Crystal	Space group	System	Theory	Magnetic moment [μB per atom]
MnAlSn	P4/nmm	spin spiral, turn angle 90°	LDA	0.00
CrAsS₄	-	sheet, using the CrPS₄ cell parameters	HSE06	0.50